When In$_8$Y (space group I4/mmm, tetragonal) is calculated with r2SCAN (remark: elastically unstable), the crystallographic density D$_x$ is 7.24 g/cm^3.